According to Boltzmann equation in r2SCAN, with Al's mass set to 69.7, Ga3AlSb4 (space group P-43m, #215) (temperature: 300, mass of: Al, mass: 69.7) has a share of κ_lat due to interband phonon tunnelling at 300 K (r2SCAN, Boltzmann equation, mass substitution on one element) of 0.56 %, a 4-phonon to total scattering rate ratio τ_4ph⁻¹/τ_tot⁻¹ for heat-carrying modes with one element's mass rescaled (phonon BTE, r2SCAN, 300 K) of 19.9 %, a phonon MFP at 50% κL accumulation at 300 K from the r2SCAN BTE with the atomic mass of one element modified of 752.6 nm, a r2SCAN phonon thermal conductivity in the a direction at 300 K from Boltzmann transport theory with one element's mass artificially altered of 38.43 W/m-K, a κl,b (300 K, BTE, r2SCAN, mass substitution on one element) of 38.43 W/m-K and a lattice thermal conductivity along the c axis at 300 K (BTE, r2SCAN, one element's mass modified) of 38.43 W/m-K.
According to Boltzmann equation in r2SCAN, with Er's mass set to 88.9, Sr2ErBiO6 (space group P2_1/c, #14) (temperature: 300, mass of: Er, mass: 88.9) has a share of κ_lat due to interband phonon tunnelling at 300 K (r2SCAN, Boltzmann equation, mass substitution on one element) of 11.00 %, a 4-phonon to total scattering rate ratio τ_4ph⁻¹/τ_tot⁻¹ for heat-carrying modes with one element's mass rescaled (phonon BTE, r2SCAN, 300 K) of 9.0 %, a phonon MFP at 50% κL accumulation at 300 K from the r2SCAN BTE with the atomic mass of one element modified of 45.5 nm, a r2SCAN phonon thermal conductivity in the a direction at 300 K from Boltzmann transport theory with one element's mass artificially altered of 3.83 W/m-K, a κl,b (300 K, BTE, r2SCAN, mass substitution on one element) of 3.55 W/m-K and a lattice thermal conductivity along the c axis at 300 K (BTE, r2SCAN, one element's mass modified) of 3.96 W/m-K.